Calculated properties

Q: What does CCSD(T)//ωB97X-D3(BJ) give for gaseous AuF (name: gold monofluoride) (remark: not checked against measurements; includes a large, rough spin-orbit shift)?
A: The vertical IP is 11.07 eV and the adiabatic IP is 10.99 eV.

Q: What does r²SCAN-D4//ωB97X-D3(BJ) give for gaseous Hdmap (name: 1-dimethylamino-2-propanol) (remark: this method's mean absolute error is over its lab check's limit)?
A: The vertical IP is 8.36 eV.